Simulation summary

When orthorhombic SrZnHf2N4 [Cmcm] is calculated with r2SCAN, the electron effective mass along a is 0.29 m_0, the electron m* (∥ b) is 0.86 m_0 and the electron mass parallel to the c-axis is 1.4 m_0.